At the PET-OMat-S+D3(BJ) (machine-learned potential) level, neutral Cu in an interstitial position in moissanite-6H (SiC) (Si-rich limit, 48-atom supercell) shows a formation energy of 4.87 eV.